Computed values

Q: What does optB88-vdW//rev-vdW-DF2 give for AlH2(N(CH3)3)* → AlH2* + N(CH3)3* on Al/Sc-terminated Al3Sc(111) (remark: this method puts whole depositions too far uphill)?
A: The reaction energy at infinite separation of the adsorbed species is 0.04 eV.

Task: estimate the r2SCAN+rVV10//rev-vdW-DF2 result for the reaction cyclo[C(CH2)CHCHCHCH]* → cyclo[C(CH)CHCHCHCH]* + H* on Ru(0001) (remark: not checked against measurements).
Answer: reaction energy at infinite separation of the adsorbed species 0.09 eV

Q: What does r2SCAN+rVV10//rev-vdW-DF2 give for the reaction SiF2CH3* → CH3* + SiF2* on Co/Si-terminated CoSi(100) (remark: not checked against measurements; the slab's lower magnetic state isn't used)?
A: The reaction energy at infinite separation of the adsorbed species is 0.25 eV.

Q: What does HSE06-D3(BJ)//r2SCAN+rVV10 give for the reaction [C4H11N]* + HfCl4 → [C4H11N]·HfCl4* at a full inhibitor layer of butylamine (bound by BuNH2 → C4H11N*; 1.7 per nm²) on amorphous Si3N4 with 4.3 NH2 and 4.3 NH per nm² (1.16 nm² cell) (remark: not checked against measurements; its edge-sharing tetrahedra may be unusually reactive; one patch of a glass that a learned potential made; the reference layer relaxed to a lower form; the separated products may be too high; the slab has a lower form)?
A: The reaction energy from the separated reactants to the separated products is 0.81 eV.

Q: What does r2SCAN+rVV10//rev-vdW-DF2 give for the decomposition of chemisorbed or physisorbed SiHCH2CHCH2 to surface-bound SiCH2CHCH2 and H on Ni/Si-terminated NiSi(111) (remark: not checked against measurements; the surface itself rearranges; a pose that displaces a surface atom is lower)?
A: The reaction energy at infinite separation of the adsorbed species is -0.41 eV.

Task: estimate the optB88-vdW//r2SCAN+rVV10 result for the reaction [C4H9O3P]H* + Ru(EtCp)2 → [C4H9O3P]Ru(EtCp)* + EtCpH (Ru(EtCp)2 = bis(ethylcyclopentadienyl)ruthenium) at a full inhibitor layer of butylphosphonic acid (bound by BuPO3H2 + H* → PC4H10O3* + H2; 5.1 per nm²), less one molecule per cell, on H-terminated Si(100)-(2×1), one H per surface dimer atom (surface cell area 1.18 nm²) (remark: not checked against measurements).
Answer: reaction energy to the adsorbed products, relative to the separated reactants 1.36 eV and reaction energy from the separated reactants to the separated products 2.59 eV

Task: estimate the r2SCAN+rVV10//rev-vdW-DF2 result for the surface reaction SiH3F(a) → SiH3(a) + F(a) on the Si termination of hexagonal MoSi2(10-11) (remark: not checked against measurements).
Answer: reaction energy at infinite separation of the adsorbed species -0.85 eV

Q: What does r2SCAN+rVV10//rev-vdW-DF2 give for HCOOH* dissociation to HCOO* + H* at the (321) surface of molybdenum (remark: not checked against measurements)?
A: The reaction energy at infinite separation of the adsorbed species is -1.49 eV.

Q: What does rev-vdW-DF2 give for CCHCHCCHCO(a) → CHCCHCHC(a) + CO(a) on the rhodium (211) surface (remark: not checked against measurements)?
A: The reaction energy at infinite separation of the adsorbed species is -0.82 eV.

Q: What does rev-vdW-DF2//r2SCAN+rVV10 give for the reaction C3H9Si* + H2O → C3H10OSi + H* at a full inhibitor layer of (dimethylamino)trimethylsilane (bound by SiMe3(NMe2) + H* → SiC3H9* + C2H7N; 2.5 per nm²) on amorphous HfO2 surface with an OH density of 6.7 nm⁻² (surface cell area 1.19 nm²) (remark: r2SCAN+rVV10 missed its lab check on layers' densities and losses; one patch of a glass that a learned potential made)?
A: The reaction energy to the adsorbed products, relative to the separated reactants is -0.29 eV, the reaction energy from the separated reactants to the separated products is 0.41 eV and the byproduct desorption energy, E_des is 0.71 eV.

Task: estimate the optB88-vdW//rev-vdW-DF2 result for W(OH)Cl4* dissociation to WOCl4* + H* at the (110) surface of tungsten (remark: this method puts whole depositions too far uphill).
Answer: reaction energy at infinite separation of the adsorbed species -0.71 eV

Task: estimate the RPBE//rev-vdW-DF2 result for the reaction Ta(NH)Cl5* → TaCl5* + NH* on N-terminated ε-TaN(10-11) (remark: this method puts whole depositions too far uphill).
Answer: reaction energy at infinite separation of the adsorbed species -1.18 eV

Task: estimate the RPBE//rev-vdW-DF2 result for the surface step MoOCl4* + H* ⟶ MoOCl3* + HCl* on Mo3Si(110) terminated by Si (remark: this method puts whole depositions too far uphill).
Answer: reaction energy at infinite separation of the adsorbed species 0.53 eV

Q: What does optB88-vdW//rev-vdW-DF2 give for the reaction CH2* → CH* + H* on Ir(111) precovered with 7.8 CH per nm² (1.03 nm² cell) (remark: not checked against measurements)?
A: The reaction energy at infinite separation of the adsorbed species is -0.14 eV.

Q: What does rev-vdW-DF2 give for the H2O* + I* → HI* + OH* step on the (110) surface of RhAl with mixed Al/Rh termination (remark: not checked against measurements)?
A: The reaction energy at infinite separation of the adsorbed species is 1.20 eV.

Q: What does r2SCAN+rVV10 give for the reaction Si-C + CH3OH → Si-OCH3 + H-C of one molecule with one Si-C bond in hydrogenated amorphous silicon carbonitride (SiCN:H) with 39% H (modelled as Si36N22C28H54) (at one 1.89 Å bond picked as typical, with the attacked Si bonded to 3 N and 1 C, and the leaving C to 2 H and 2 Si at angles of 107°, 110° and 115° to the bond) (remark: this method missed its lab check on reaction energies; the glass is a bond-switching model)?
A: The ΔEr with respect to the isolated gas molecule and the empty glass host (exothermic if < 0) is 0.25 eV.

Q: What does optB88-vdW//rev-vdW-DF2 give for the surface reaction BN(ads) → B(ads) + N(ads) on Al/Ni-terminated NiAl(110) (remark: not checked against measurements)?
A: The reaction energy at infinite separation of the adsorbed species is 0.70 eV.

Q: What does rev-vdW-DF2//r2SCAN+rVV10 give for the reaction O-Si(OEt)3* + H → O-Si(OEt)2(OCHMe)* + H2 (hydrogen abstraction by a radical; following O-H* + Si(OEt)4 → O-Si(OEt)3* + EtOH; the grafted Si is bonded to one O of the surface) on α-cristobalite SiO2(101) surface with 4.9 single silanol groups/nm² (cell area 1.63 nm²) (remark: not checked against measurements)?
A: The reaction energy from separated reactants to separated products is -0.39 eV, the relative energy of the adsorbed product state before desorption (separated reactants = 0) is -0.45 eV and the energy cost of releasing the product molecule from the surface into the gas phase is 0.05 eV.

Q: What does optB88-vdW//rev-vdW-DF2 give for the reaction SiH3SiH2SiH2* → SiH3SiH2* + SiH2* on Si-terminated C54-TiSi2(111) (remark: not checked against measurements)?
A: The reaction energy at infinite separation of the adsorbed species is -0.12 eV.

Task: estimate the RPBE//rev-vdW-DF2 result for the reaction SiI2OC(CH3)(CHC(CH3)(O))* → SiIOC(CH3)(CHC(CH3)(O))* + I* on Si-terminated MnP-type RhSi(011) (axes b < a < c) (remark: not checked against measurements).
Answer: reaction energy at infinite separation of the adsorbed species -0.60 eV

Q: What does optB88-vdW//rev-vdW-DF2 give for F transfer from Al(CH3CH(CH2)CH3)3F* to the Al-terminated γ-TiAl(110) surface to give Al(CH3CH(CH2)CH3)3* and F* (remark: this method puts whole depositions too far uphill)?
A: The reaction energy at infinite separation of the adsorbed species is 0.79 eV.

Q: What does optB88-vdW//r2SCAN+rVV10 give for the reaction Mo(PhEt)2 → C16H19Mo* + H* (by C-H scission, on the surface's metal atoms; Mo(PhEt)2 = bis(ethylbenzene)molybdenum) at a full inhibitor layer of trimethoxy(propyl)silane (bound by Si(nPr)(OMe)3 → SiC5H13O2* + CH3O*; 1.7 per nm²), less one molecule per cell, on bare TiN(100) (1.78 nm² cell) (remark: not checked against measurements; its electronic state is in doubt)?
A: The reaction energy to the adsorbed products, relative to the separated reactants is -1.35 eV.

Task: estimate the rev-vdW-DF2//r2SCAN+rVV10 result for the reaction O-H* + O-ZnEt* → (O)2Zn* + C2H6 (later ligand exchange; following O-H* + ZnEt2 → O-ZnEt* + C2H6; the grafted Zn is bonded to two O of the surface) on amorphous InGaZnO4 with 6.9 OH per nm² (1.16 nm² cell) (remark: not checked against measurements; one patch of a glass that a learned potential made).
Answer: reaction energy to infinitely separated products (best site among those sampled) 0.97 eV

Q: What does HSE06-D3(BJ)//r2SCAN+rVV10 give for the reaction Cl* + H* → HCl(g) (recombinative desorption) at the two atoms of one dimer (Si-Cl and Si-H) on H-passivated Si0.75Ge0.25(001)-2×1, except at the reaction site, pseudomorphic to Si with −1.0% in-plane strain (2.36 nm² supercell) (remark: not checked against measurements; one random arrangement of the alloy)?
A: The reaction energy ΔEr to the isolated products is 2.98 eV, the E_rxn, adsorbed final state, no desorption is 2.70 eV and the E_des (product) is 0.29 eV.

Q: What does HSE06-D3(BJ)//r2SCAN+rVV10 give for the reaction Cl* + H* → HCl(g) (recombinative desorption) at two neighbouring top atoms (C-Cl and C-H) on otherwise H-saturated 4H-SiC(000-1) (0.98 nm² supercell) (remark: not checked against measurements)?
A: The reaction energy ΔEr to the isolated products is 3.69 eV.

Q: What does RPBE//rev-vdW-DF2 give for CH2CH(a) → CH2(a) + CH(a), IrAl(110), Al/Ir termination (remark: not checked against measurements)?
A: The reaction energy at infinite separation of the adsorbed species is 0.75 eV.

Task: estimate the rev-vdW-DF2 result for the splitting of COOH* into CO* and OH* on the Mo5Si3(110) surface with silicon as the outermost layer (remark: not checked against measurements).
Answer: reaction energy at infinite separation of the adsorbed species -1.02 eV

Q: What does RPBE//r2SCAN+rVV10 give for the reaction In(CH3)3(g) + H* → In(CH3)2* + CH4(g) (exchange with a surface group; the molecule's C atom bonds to the surface group's H atom, and the rest of the molecule stays on the surface) at a surface Ga atom on H-covered (0001) surface of GaN (0.75 ML H coverage, 1.05 nm² surface cell) (remark: not checked against measurements; other bonds change too; the product isn't quite the equation's)?
A: The reaction energy from separated reactants to separated products is 0.54 eV, the energy change from separated reactants to products still adsorbed on the surface is 0.62 eV and the E_des (product) is -0.08 eV.

Q: What does optB88-vdW//rev-vdW-DF2 give for Si3H8* + F* → SiH3SiH2SiH2* + HF* on Si-terminated tetragonal WSi2(112) (remark: not checked against measurements)?
A: The reaction energy at infinite separation of the adsorbed species is 0.91 eV.

Q: What does optB88-vdW//rev-vdW-DF2 give for CH2N(C)CHC dissociation into CH2NC and CHC on the Ni-terminated (100) surface of δ-Ni2Si (lattice axes b < a < c) (remark: not checked against measurements)?
A: The reaction energy at infinite separation of the adsorbed species is -0.56 eV.

Q: What does rev-vdW-DF2 give for the reaction Co(acac)2* → Co(acac)* + acac* on Si-terminated CoSi2(111) (acac: acetylacetonate) (remark: this method puts whole depositions too far uphill)?
A: The reaction energy at infinite separation of the adsorbed species is -0.90 eV.

Task: estimate the r2SCAN+rVV10 result for the reaction O-H* + MoCl5 → O-MoCl4* + HCl at a full inhibitor layer of (dimethylamino)trimethylsilane (bound by SiMe3(NMe2) + H* → SiC3H9* + C2H7N; 2.5 per nm²), less one molecule per cell, on amorphous Si2N2O surface terminated with 1.7 NH2, 3.4 OH and 3.4 NH groups per nm² (surface cell area 1.18 nm²) (remark: not checked against measurements; its edge-sharing tetrahedra may be unusually reactive; one patch of a glass that a learned potential made; the slab has a lower form).
Answer: reaction energy to the adsorbed products, relative to the separated reactants -1.39 eV and reaction energy from the separated reactants to the separated products -0.97 eV